First-principles data

| Formula | Space group | Case | Method | Remark | Result |
|---|---|---|---|---|---|
| Pt2Bi3Sb (platinum bismuth antimonide) | R-3 | - | GGA-PBEsol | - | density of electronic states g(E) within roughly 0.4 eV on either side of the Fermi level 0.321 states/eV per atom |
| ordered ThAs0.25P0.75 | Im-3m | - | PET-MAD-S 1.6 (machine-learned potential) | - | volume 22.9 Å³ per atom |
| W4GeSi7 | Amm2 | neutral Si vacancy (site 4 of 5), 36-atom cell | GGA-PBEsol | - | density of electronic states g(E) within roughly 0.4 eV on either side of the Fermi level 0.298 states/eV per atom |
| Li4CuAgAu2O4 | Fmm2 | - | GGA-PBEsol | doubtful | hole effective mass (harmonic mean over directions) 2.707 m_0 |